First-principles data

HfO₂(1̄11) (monoclinic), bare then modified, O ⟶ 2 Cl at 1.5 nm⁻², recoil ejection of HfCl from the surface, kick along the outward normal to the group HfCl as a whole with ligands that it shared with its neighbours, which has 6 Hf-O, 1 Hf-Cl and 1 Cl-Hf bonds to the surface and whose Hf lies 2.49 Å below the highest atom, 1.31 nm² cell at 0 K, one trajectory after a recoil of 24.13 eV, the departing fragment being the kicked atoms with any ligands that hung on them, less any that have broken away
functional: r2SCAN molecular dynamics
μ of the departing fragment within its integration spheres at 96.6 fs: 0.00 μB
μ of the departing fragment within its integration spheres at 115.99 fs: 0.00 μB
μ of the departing fragment within its integration spheres at 138.43 fs: 0.00 μB
μ of the departing fragment within its integration spheres at 164.83 fs: 0.02 μB
μ of the departing fragment within its integration spheres at 191.07 fs: 0.05 μB
μ of the departing fragment within its integration spheres at 219.35 fs: 0.11 μB

SiO₂(101) (α-cristobalite, 4.9 single silanols/nm²), band of the C-C stretch of CH bonded to two C and Hf (the lower in wavenumber of 2 such; one mode per cell) at the reacting site after the step O-Hf(C5H5)(NMe2)(OH)* + H2O → O-Hf(C5H5)(OH)2* + HNMe2 (earlier: HfCp(NMe2)3 binds at O-H and loses NMe2 as HNMe2, then H2O replaces the grafted group's NMe2 with OH, releasing HNMe2), 1.6 nm² cell
functional: rev-vdW-DF2
remark: not checked against measurements; the product may have lower forms
infrared intensity per cell for polarization perpendicular to the surface: 0.2 km/mol